Simulation summary

[PBEsol on HSE06 geometries] low quartz (silica), substitutional copper on the silicon site, charge 0, spin 3/2, about C2 symmetry, nucleus: O with 2 Si at 1.61 Å, 4.25 Å from the atom with the most spin, mean of 2 alike: a_iso(¹⁷O) = -3.04 MHz, ¹⁷O anisotropic hfi parameter (A∥ − a)/2 = -1.14 MHz, CQ(¹⁷O) = -5.03 MHz, atomic spin population (Voronoi partitioning) = 0.022 electrons
[r2SCAN on HSE06 geometries] monoclinic hafnium oxide, substitutional tin on the hafnium site complexed with a hydrogen interstitial defect, charge 0, spin 1/2, about C1 symmetry, nucleus: O with 3 Hf at 2.12 to 2.20 Å and 1 Sn at 2.24 Å, 2.24 Å from the atom with the most spin (remark: this charge is never the stable one; in a test radical the isotropic part was over 25% off the all-electron value): a_iso(¹⁷O) = -105 MHz, ¹⁷O anisotropic hfi parameter (A∥ − a)/2 = -12.8 MHz